Computed values

[DFT (r2SCAN)] Ti2Te [Cmcm]: mean net atomic charge of Ti from Bader analysis = 0.68 e, mean net atomic charge of Te from Bader analysis = -1.36 e
[r2SCAN+rVV10] In4Ba5Te4Se7 [Imm2]: mean net atomic charge of Ba from Bader analysis = 1.46 e, mean net atomic charge of In from Bader analysis = 0.96 e, mean net atomic charge of Te from Bader analysis = -0.81 e, mean net atomic charge of Se from Bader analysis = -1.13 e
[r2SCAN+rVV10] Ac3YTl4S8 [R-3m]: mean net atomic charge of Tl from Bader analysis = 0.59 e, mean net atomic charge of Y from Bader analysis = 2.04 e, mean net atomic charge of Ac from Bader analysis = 2.05 e, mean net atomic charge of S from Bader analysis = -1.32 e
[r2SCAN+rVV10] Sn2TeSe [R-3m]: mean net atomic charge of Sn from Bader analysis = 0.80 e, mean net atomic charge of Te from Bader analysis = -0.71 e, mean net atomic charge of Se from Bader analysis = -0.90 e
[DFT (r2SCAN)] Mn3Ge2 [R-3m]: mean net atomic charge of Mn from Bader analysis = 0.35 e, mean net atomic charge of Ge from Bader analysis = -0.52 e
[DFT (r2SCAN)] Rh2Ni3Se8 [C2/m]: mean net atomic charge of Ni from Bader analysis = 0.53 e, mean net atomic charge of Rh from Bader analysis = 0.30 e, mean net atomic charge of Se from Bader analysis = -0.27 e
[r2SCAN+rVV10] La4As2S9 [Pbcn]: mean net atomic charge of La from Bader analysis = 1.94 e, mean net atomic charge of As from Bader analysis = 0.80 e, mean net atomic charge of S from Bader analysis = -1.04 e
[r2SCAN+rVV10] C19H17NS [P-1]: mean net atomic charge of C from Bader analysis = -0.04 e, mean net atomic charge of H from Bader analysis = 0.10 e, mean net atomic charge of N from Bader analysis = -1.25 e, mean net atomic charge of S from Bader analysis = 0.42 e